Computed values

rev-vdW-DF2 gives rhombohedral MoS$_2$ (under biaxial strain of -2.4% in the (0001) plane) an a-axis length of 3.098 Å, a length of lattice vector c of 18.73 Å, a D$_{calc}$ of 5.124 g/cm³, an average distance from each atom to its closest neighbor of 2.396 Å, a shortest bond length from S to its first coordination sphere of 2.396 Å and a d$_{max}$ from S to its first coordination shell of 2.397 Å. Measurements on unstrained MoS2 (3R, R3m) find a = 3.163, c = 18.37 Å (single crystal) and a density of 5.0098 g/cm³ (single crystal).
r2SCAN gives KAg2VO4 (I-42m) (at 2.5 GPa) an a-axis length of 5.842 Å, a length of lattice vector c of 6.855 Å, a D$_{calc}$ of 5.250 g/cm³, an average distance from each atom to its closest neighbor of 2.000 Å and an Ag-site bond length averaged over the 4 nearest neighbours of 2.284 Å.
r2SCAN gives ZrTiGe$_2$Si$_2$ (C2) an a-axis length of 5.059 Å, a lattice parameter b of 8.658 Å, a length of lattice vector c of 5.103 Å, a D$_{calc}$ of 5.822 g/cm³, an average distance from each atom to its closest neighbor of 2.638 Å and a lattice angle β of the conventional cell of 119.7 °.
r2SCAN+D3(BJ) predicts that ZrSnPtSe$_6$ (Cm) has an a-axis length of 18.94 Å, a lattice parameter b of 3.776 Å, a length of lattice vector c of 6.101 Å, a D$_{calc}$ of 6.689 g/cm³, an average distance from each atom to its closest neighbor of 2.587 Å and a lattice angle β of the conventional cell of 90.57 °.
r2SCAN predicts that InAlMo$_2$O$_8$ (P$\bar{3}$m1) (under biaxial strain of +1% in the (0001) plane) has an a-axis length of 5.629 Å, a length of lattice vector c of 7.136 Å, a D$_{calc}$ of 3.915 g/cm³, an average distance from each atom to its closest neighbor of 1.866 Å, a shortest bond length from O to its first coordination sphere of 1.720 Å and a d$_{max}$ from O to its first coordination shell of 1.899 Å.
r2SCAN gives MoSi2-type Au$_2$Al (+1.6% strain applied along the [110] axis) an a-axis length of 3.364 Å, a length of lattice vector c of 8.733 Å, a D$_{calc}$ of 14.14 g/cm³, an average distance from each atom to its closest neighbor of 2.725 Å, a shortest bond length from Al to its first coordination sphere of 2.725 Å and a d$_{max}$ from Al to its first coordination shell of 3.364 Å.
r2SCAN predicts that ZnAl$_3$ (Cmmm) has an a-axis length of 5.593 Å, a lattice parameter b of 7.997 Å, a length of lattice vector c of 2.797 Å, a D$_{calc}$ of 3.884 g/cm³ and an average distance from each atom to its closest neighbor of 2.796 Å.
r2SCAN predicts that Al$_4$PAs$_2$Sb (R3m) has an a-axis length of 4.063 Å, a length of lattice vector c of 39.94 Å, a D$_{calc}$ of 3.581 g/cm³, an average distance from each atom to its closest neighbor of 2.450 Å, a shortest bond length from P to its first coordination sphere of 2.374 Å and a d$_{max}$ from P to its first coordination shell of 2.450 Å.
PBEsol predicts that rock-salt ScAs has an a-axis length of 5.418 Å, a D$_{calc}$ of 5.008 g/cm³, an average distance from each atom to its closest neighbor of 2.709 Å and an As–neighbour distance averaged over the 6 closest atoms of 2.709 Å. Experiment gives it a = 5.487 Å (NaCl type).
r2SCAN gives Zn3WN4 (I-42m) an a-axis length of 4.615 Å, a length of lattice vector c of 9.114 Å, a D$_{calc}$ of 7.460 g/cm³ and an average distance from each atom to its closest neighbor of 1.932 Å.
r2SCAN predicts that In$_3$GaAs$_3$Sb (R3m) has an a-axis length of 4.325 Å, a length of lattice vector c of 42.35 Å, a D$_{calc}$ of 5.524 g/cm³ and an average distance from each atom to its closest neighbor of 2.599 Å.
PBEsol gives MnCr2Se4 (P-1) (-2% biaxial strain in the (001) plane) an a-axis length of 3.501 Å, a lattice parameter b of 6.109 Å, a length of lattice vector c of 6.829 Å, a D$_{calc}$ of 6.237 g/cm³, an average distance from each atom to its closest neighbor of 2.477 Å and a shortest bond length from Mn to its first coordination sphere of 2.542 Å.